Calculated properties

Q: What does HSE06 on r2SCAN+rVV10 geometries give for the polar Pca2₁ phase of Hf₀.₅Zr₀.₅O₂ with 6.25 cat.% Lu and compensating vacancies on 1.56% of O sites ((001) film, biaxial strain ε = -2%, one Hf₁₅Zr₁₅Lu₂O₆₃ quasirandom cell, lowest-lying unconstrained +P to −P path found, 32 f.u.)?
A: The calculated E_g (at the transition state) is 5.2 eV.